Simulation summary

We ran PBEsol with a finer k-mesh on r²SCAN+rVV10 geometries on an orthorhombic (Pca2_1) HfO2(001) ferroelectric capacitor with Ti-terminated TiN(111) electrodes at zero bias (8 cation planes thick, rock-salt TiN strained to fit the film, abrupt single-domain model, polarization counted from cubic fluorite, polarized from bottom to top, with one O moved from the film's outermost layer into the electrode at the top interface, one per 79 Å², neutral cell) (remark: the same calculation in r2SCAN+rVV10 missed its lab check; an electrode reconstructed; the defect may be spread over several sites) and found that its net energy of relocating that O atom into the electrode is -0.02 eV.